Within B3LYP+SOC, hexagonal RbAlPH in No. 186 is found to have a single-crystal elastic constant C33 of 57.11 GPa, a single-crystal elastic constant C44 of 22.45 GPa, a polycrystalline Poisson's ratio ν (Hill average) of 0.223, a longitudinal sound speed in the polycrystalline material of 5.248 km s⁻¹, a v_t (polycrystal) of 3.134 km s⁻¹ and a Θ_D (elastic) of 366.0 K.

rhombohedral MgIn2P2 in No. 166 was studied in PBEsol, where its single-crystal elastic constant C33 equals 125.1 GPa, its single-crystal elastic constant C44 equals 24.68 GPa, its polycrystalline Poisson's ratio ν (Hill average) equals 0.279, its longitudinal sound speed in the polycrystalline material equals 4.724 km s⁻¹, its v_t (polycrystal) equals 2.617 km s⁻¹ and its Θ_D (elastic) equals 307.8 K.

Within HSE06, tetragonal Mg2Pd3Zn in No. 123 is found to have a single-crystal elastic constant C33 of 143.8 GPa, a single-crystal elastic constant C44 of 64.05 GPa, a polycrystalline Poisson's ratio ν (Hill average) of 0.308, a longitudinal sound speed in the polycrystalline material of 4.724 km s⁻¹, a v_t (polycrystal) of 2.488 km s⁻¹ and a Θ_D (elastic) of 334.2 K.

BaSrNF in R3m was studied in PBEsol, where its single-crystal elastic constant C33 equals 96.26 GPa, its single-crystal elastic constant C44 equals 5.84 GPa and its polycrystalline Poisson's ratio ν (Hill average) equals 0.343.

Within rVV10, rhombohedral NbW3O8 in No. 160 is found to have a single-crystal elastic constant C33 of 65.07 GPa, a single-crystal elastic constant C44 of 12.54 GPa, a highest Gamma-point phonon wavenumber of the calculated cell of 698.1 cm⁻¹ and a polycrystalline Poisson's ratio ν (Hill average) of 0.264.

Within PBEsol, trigonal Ti3TaGa2N2 in No. 156 is found to have a single-crystal elastic constant C33 of 311.5 GPa, a single-crystal elastic constant C44 of 133.9 GPa, a polycrystalline Poisson's ratio ν (Hill average) of 0.243, a longitudinal sound speed in the polycrystalline material of 6.515 km s⁻¹, a v_t (polycrystal) of 3.797 km s⁻¹ and a Θ_D (elastic) of 534.8 K.

tetragonal Ta3CuZn2 in No. 123 was studied in HSE06, where its single-crystal elastic constant C33 equals 234.7 GPa, its single-crystal elastic constant C44 equals 125.4 GPa, its polycrystalline Poisson's ratio ν (Hill average) equals 0.290, its longitudinal sound speed in the polycrystalline material equals 4.630 km s⁻¹, its v_t (polycrystal) equals 2.520 km s⁻¹ and its Θ_D (elastic) equals 334.7 K.

Within PBEsol, rhombohedral HfCuNi3Zn in No. 160 is found to have a single-crystal elastic constant C33 of 316.8 GPa, a single-crystal elastic constant C44 of 67.89 GPa, a polycrystalline Poisson's ratio ν (Hill average) of 0.315, a longitudinal sound speed in the polycrystalline material of 5.209 km s⁻¹, a v_t (polycrystal) of 2.709 km s⁻¹ and a Θ_D (elastic) of 388.3 K.

Within PBEsol, hexagonal Ag5In in No. 189 is found to have a single-crystal elastic constant C33 of 176.1 GPa, a single-crystal elastic constant C44 of 25.19 GPa, a polycrystalline Poisson's ratio ν (Hill average) of 0.379, a longitudinal sound speed in the polycrystalline material of 3.776 km s⁻¹, a v_t (polycrystal) of 1.667 km s⁻¹ and a Θ_D (elastic) of 216.5 K.

Ta3Nb4 in I4/mmm was studied in PBEsol, where its single-crystal elastic constant C33 equals 279.5 GPa, its single-crystal elastic constant C44 equals 43.03 GPa, its polycrystalline Poisson's ratio ν (Hill average) equals 0.378, its longitudinal sound speed in the polycrystalline material equals 4.608 km s⁻¹, its v_t (polycrystal) equals 2.042 km s⁻¹ and its Θ_D (elastic) equals 263.8 K.

trigonal VTa4TiC6 in No. 164 was studied in PBEsol, where its single-crystal elastic constant C33 equals 556.2 GPa, its single-crystal elastic constant C44 equals 252.4 GPa, its polycrystalline Poisson's ratio ν (Hill average) equals 0.221, its longitudinal sound speed in the polycrystalline material equals 7.211 km s⁻¹, its v_t (polycrystal) equals 4.315 km s⁻¹ and its Θ_D (elastic) equals 650.5 K.

Within PBEsol, hexagonal TiRuPt in No. 194 is found to have a single-crystal elastic constant C33 of 450.1 GPa, a single-crystal elastic constant C44 of 52.99 GPa, an unscreened plasma energy averaged over polarisation directions of 4.012 eV, a basal-plane Drude plasma energy ħω_p of 3.477 eV, an intraband plasma frequency ω_p (E ∥ c) of 4.909 eV and a directionally averaged resistivity–mean free path product of 13.20 10⁻¹⁶ Ω m².

Within PBEsol, tetragonal CuInBr4 in No. 82 is found to have a single-crystal elastic constant C33 of 17.94 GPa, a single-crystal elastic constant C44 of 8.66 GPa, a polycrystalline Poisson's ratio ν (Hill average) of 0.211, a longitudinal sound speed in the polycrystalline material of 1.800 km s⁻¹, a v_t (polycrystal) of 1.089 km s⁻¹ and a Θ_D (elastic) of 114.4 K.

Within HSE06, trigonal Pt2AgGa2 in No. 164 is found to have a single-crystal elastic constant C33 of 205.9 GPa, a single-crystal elastic constant C44 of 6.54 GPa, a polycrystalline Poisson's ratio ν (Hill average) of 0.450, a longitudinal sound speed in the polycrystalline material of 3.612 km s⁻¹, a v_t (polycrystal) of 1.086 km s⁻¹ and a Θ_D (elastic) of 142.6 K.

Within PBEsol, tetragonal WRu3Cu2 in No. 123 is found to have a single-crystal elastic constant C33 of 256.4 GPa, a single-crystal elastic constant C44 of 167.1 GPa, an unscreened plasma energy averaged over polarisation directions of 5.967 eV, a basal-plane Drude plasma energy ħω_p of 6.705 eV, an intraband plasma frequency ω_p (E ∥ c) of 4.111 eV and a directionally averaged resistivity–mean free path product of 5.654 10⁻¹⁶ Ω m².

Within WC, Rb2CdCl2Br2 in I4/mmm is found to have a single-crystal elastic constant C33 of 32.17 GPa, a single-crystal elastic constant C44 of 2.92 GPa, a polycrystalline Poisson's ratio ν (Hill average) of 0.333, a longitudinal sound speed in the polycrystalline material of 2.701 km s⁻¹, a v_t (polycrystal) of 1.351 km s⁻¹ and a Θ_D (elastic) of 140.5 K.

trigonal Mo2ZrCN2 in No. 156 was studied in PBEsol, where its single-crystal elastic constant C33 equals 428.0 GPa, its single-crystal elastic constant C44 equals 114.4 GPa, its polycrystalline Poisson's ratio ν (Hill average) equals 0.334, its longitudinal sound speed in the polycrystalline material equals 7.413 km s⁻¹, its v_t (polycrystal) equals 3.702 km s⁻¹ and its Θ_D (elastic) equals 562.1 K.

Within PBEsol, hexagonal ZrTiAs2 in No. 186 is found to have a single-crystal elastic constant C33 of 215.7 GPa, a single-crystal elastic constant C44 of 123.3 GPa, a polycrystalline Poisson's ratio ν (Hill average) of 0.260, a longitudinal sound speed in the polycrystalline material of 5.896 km s⁻¹, a v_t (polycrystal) of 3.356 km s⁻¹ and a Θ_D (elastic) of 421.4 K.

Within PBEsol, Mg2CdHg2Te5 in R3m is found to have a single-crystal elastic constant C33 of 60.96 GPa, a single-crystal elastic constant C44 of 10.76 GPa, a polycrystalline Poisson's ratio ν (Hill average) of 0.353, a longitudinal sound speed in the polycrystalline material of 3.091 km s⁻¹, a v_t (polycrystal) of 1.472 km s⁻¹ and a Θ_D (elastic) of 152.2 K.

trigonal AlPSnS in No. 156 was studied in LDA, where its single-crystal elastic constant C33 equals 26.56 GPa, its single-crystal elastic constant C44 equals 14.70 GPa and its polycrystalline Poisson's ratio ν (Hill average) equals 0.241.

Within PBEsol, rhombohedral CdSiCl6 in No. 148 is found to have a single-crystal elastic constant C33 of 73.00 GPa, a single-crystal elastic constant C44 of 19.60 GPa, a polycrystalline Poisson's ratio ν (Hill average) of 0.266, a longitudinal sound speed in the polycrystalline material of 4.036 km s⁻¹, a v_t (polycrystal) of 2.279 km s⁻¹ and a Θ_D (elastic) of 270.3 K.

Within PBEsol, tetragonal Sr2IrCoSi2 in No. 115 is found to have a single-crystal elastic constant C33 of 29.79 GPa, a single-crystal elastic constant C44 of 25.09 GPa, a polycrystalline Poisson's ratio ν (Hill average) of 0.177, a longitudinal sound speed in the polycrystalline material of 3.795 km s⁻¹, a v_t (polycrystal) of 2.377 km s⁻¹ and a Θ_D (elastic) of 275.3 K.

Within PBEsol, HfNb2TaN4 in P3m1 is found to have a single-crystal elastic constant C33 of 649.5 GPa, a single-crystal elastic constant C44 of 181.8 GPa, a polycrystalline Poisson's ratio ν (Hill average) of 0.245, a longitudinal sound speed in the polycrystalline material of 7.147 km s⁻¹, a v_t (polycrystal) of 4.156 km s⁻¹ and a Θ_D (elastic) of 623.9 K.

Zr5Nb3 in P4/mmm was studied in PBEsol, where its single-crystal elastic constant C33 equals 137.5 GPa, its single-crystal elastic constant C44 equals 19.99 GPa, its polycrystalline Poisson's ratio ν (Hill average) equals 0.415, its longitudinal sound speed in the polycrystalline material equals 4.312 km s⁻¹, its v_t (polycrystal) equals 1.640 km s⁻¹ and its Θ_D (elastic) equals 203.6 K.

CdPb4Te5 in I4/mmm was studied in PBEsol, where its single-crystal elastic constant C33 equals 121.1 GPa, its single-crystal elastic constant C44 equals 13.43 GPa, its polycrystalline Poisson's ratio ν (Hill average) equals 0.265, its longitudinal sound speed in the polycrystalline material equals 3.110 km s⁻¹, its v_t (polycrystal) equals 1.758 km s⁻¹ and its Θ_D (elastic) equals 183.0 K.

Within PBEsol, tetragonal Pd5SnGe in No. 123 is found to have a single-crystal elastic constant C33 of 254.1 GPa, a single-crystal elastic constant C44 of 76.99 GPa, a polycrystalline Poisson's ratio ν (Hill average) of 0.329, a longitudinal sound speed in the polycrystalline material of 4.946 km s⁻¹, a v_t (polycrystal) of 2.499 km s⁻¹ and a Θ_D (elastic) of 332.5 K.

hexagonal MgCuZn2 in No. 194 was studied in PBEsol, where its single-crystal elastic constant C33 equals 135.3 GPa, its single-crystal elastic constant C44 equals 47.66 GPa, its polycrystalline Poisson's ratio ν (Hill average) equals 0.299, its longitudinal sound speed in the polycrystalline material equals 4.723 km s⁻¹, its v_t (polycrystal) equals 2.528 km s⁻¹ and its Θ_D (elastic) equals 339.4 K.

Within PBEsol, tetragonal Zr2PdNiCu2In2 in No. 115 is found to have a single-crystal elastic constant C33 of 179.1 GPa, a single-crystal elastic constant C44 of 79.26 GPa, a polycrystalline Poisson's ratio ν (Hill average) of 0.342, a longitudinal sound speed in the polycrystalline material of 4.863 km s⁻¹, a v_t (polycrystal) of 2.385 km s⁻¹ and a Θ_D (elastic) of 315.7 K.

Within HSE06, tetragonal ZrTiAg in No. 123 is found to have a single-crystal elastic constant C33 of 141.2 GPa, a single-crystal elastic constant C44 of 74.77 GPa, a polycrystalline Poisson's ratio ν (Hill average) of 0.303, a longitudinal sound speed in the polycrystalline material of 5.015 km s⁻¹, a v_t (polycrystal) of 2.667 km s⁻¹ and a Θ_D (elastic) of 331.1 K.

Within PBEsol, tetragonal K2HgGeSe4 in No. 121 is found to have a single-crystal elastic constant C33 of 68.37 GPa, a single-crystal elastic constant C44 of 6.93 GPa, a polycrystalline Poisson's ratio ν (Hill average) of 0.293, a longitudinal sound speed in the polycrystalline material of 2.712 km s⁻¹, a v_t (polycrystal) of 1.467 km s⁻¹ and a Θ_D (elastic) of 162.5 K.

Within PBEsol, tetragonal MoNb6Pd in No. 139 is found to have a single-crystal elastic constant C33 of 296.0 GPa, a single-crystal elastic constant C44 of 65.13 GPa, a polycrystalline Poisson's ratio ν (Hill average) of 0.354, a longitudinal sound speed in the polycrystalline material of 5.570 km s⁻¹, a v_t (polycrystal) of 2.647 km s⁻¹ and a Θ_D (elastic) of 345.5 K.

trigonal Ta3MoGe2C2 in No. 156 was studied in PBEsol, where its single-crystal elastic constant C33 equals 315.6 GPa, its single-crystal elastic constant C44 equals 183.8 GPa, its polycrystalline Poisson's ratio ν (Hill average) equals 0.294, its longitudinal sound speed in the polycrystalline material equals 5.526 km s⁻¹, its v_t (polycrystal) equals 2.983 km s⁻¹ and its Θ_D (elastic) equals 414.4 K.